DFT results

* hexagonal Ag1 Pd1 Zr1 in P6₃/mmc: r2SCAN reflectivity (450 nm) 37 %, reflectivity (550 nm) 44 %, reflectivity (633 nm) 52 %, reflectivity (650 nm) 55 %
* orthorhombic Ge5 Ir3 Y2 in Ibam: r2SCAN reflectivity (450 nm) 43 %, reflectivity (550 nm) 42 %, reflectivity (633 nm) 41 %, reflectivity (650 nm) 43 %
* monoclinic P2 V1 in C2/m: r2SCAN reflectivity (450 nm) 49 %, reflectivity (550 nm) 47 %, reflectivity (633 nm) 46 %, reflectivity (650 nm) 46 %
* Sc3SbTe2 in C2/c: r2SCAN+rVV10 reflectivity (450 nm) 33 %, reflectivity (550 nm) 29 %, reflectivity (633 nm) 28 %, reflectivity (650 nm) 28 %
* hexagonal Al12 Eu3 Rh4 in P6₃/mmc: r2SCAN reflectivity (450 nm) 50 %, reflectivity (550 nm) 46 %, reflectivity (633 nm) 45 %, reflectivity (650 nm) 45 %
* Ag8InGa2 in C2/m: r2SCAN reflectivity (450 nm) 69 %, reflectivity (550 nm) 76 %, reflectivity (633 nm) 77 %, reflectivity (650 nm) 78 %
* orthorhombic Ag5 P1 Se4 Te2 in Amm2: r2SCAN+rVV10 reflectivity (450 nm) 35 %, reflectivity (550 nm) 36 %, reflectivity (633 nm) 36 %, reflectivity (650 nm) 36 %
* cubic Al1 In7 in Fm-3m: r2SCAN reflectivity (450 nm) 92 %, reflectivity (550 nm) 92 %, reflectivity (633 nm) 91 %, reflectivity (650 nm) 91 %